First-principles data

crystal & symmetry & functional & result & measured \\
\hline
In2 Mg2 S5 & P-3m1 & optB86b-vdW & crystallographic density D_x 3.61 g/cm³; E_hull (compound itself excluded from the hull) 28 meV/atom & - \\
H1 S2 Ta1 & P6_3/mmc & rev-vdW-DF2 & crystallographic density D_x 6.75 g/cm³; E_hull (compound itself excluded from the hull) -89 meV/atom & - \\
Ag1 Cu1 Ni2 Sn4 & P-3m1 & r2SCAN & crystallographic density D_x 8.45 g/cm³; E_hull (compound itself excluded from the hull) 22 meV/atom; cohesive energy 3.72 eV per atom; electronic density of states at the Fermi level N(E_F) 0.38 per eV per atom & - \\
I1 Li1 Mn1 O6 & R3 & r2SCAN+U & crystallographic density D_x 5.22 g/cm³; E_hull (compound itself excluded from the hull) 114 meV/atom & - \\
BaPt2 & Fd-3m & r2SCAN & crystallographic density D_x 13.74 g/cm³; E_hull (compound itself excluded from the hull) -44 meV/atom; cohesive energy 5.33 eV per atom; electronic density of states at the Fermi level N(E_F) 0.46 per eV per atom & - \\
Ba1 Br4 K2 & I-42d & r2SCAN+rVV10 & crystallographic density D_x 3.85 g/cm³; E_hull (compound itself excluded from the hull) 2 meV/atom; cohesive energy 3.65 eV per atom & - \\
In1 N1 Sr2 & Cmcm & r2SCAN+rVV10 & crystallographic density D_x 4.92 g/cm³; E_hull (compound itself excluded from the hull) 20 meV/atom; cohesive energy 3.52 eV per atom; electronic density of states at the Fermi level N(E_F) 0.37 per eV per atom & - \\
Al2Si2O5(OH)4 & P1 & r2SCAN+rVV10 & crystallographic density D_x 2.65 g/cm³; E_hull (compound itself excluded from the hull) 10 meV/atom; cohesive energy 5.53 eV per atom & density 2.6 g/cm³ (kaolinite) \\
Ca3 In1 & Pm-3m & r2SCAN & crystallographic density D_x 2.96 g/cm³; E_hull (compound itself excluded from the hull) 106 meV/atom; cohesive energy 2.44 eV per atom; electronic density of states at the Fermi level N(E_F) 0.94 per eV per atom & - \\
B2 C1 Sc1 Ti1 & R3m & r2SCAN & crystallographic density D_x 4.14 g/cm³; E_hull (compound itself excluded from the hull) 50 meV/atom; cohesive energy 6.63 eV per atom; electronic density of states at the Fermi level N(E_F) 0.26 per eV per atom & - \\
Al1 Mg1 N3 Si1 & P2_1 & PBEsol & crystallographic density D_x 3.17 g/cm³ & - \\
B6 Ir9 Tm2 & P6/mmm & r2SCAN & crystallographic density D_x 15.25 g/cm³; E_hull (compound itself excluded from the hull) -39 meV/atom; electronic density of states at the Fermi level N(E_F) 0.19 per eV per atom & - \\